Simulation summary

Sn2Zr3Se8 [C2/m] by HISS → CBM effective mass 0.43 mₑ
ScAgHfS4 [Imma] by PBEsol → CBM effective mass 0.23 mₑ
SiP [R3m] by HLE17 → CBM effective mass 0.38 mₑ
La4YAl3O12 [P-1] by r2SCAN (remark: doubtful) → CBM effective mass 2.04 mₑ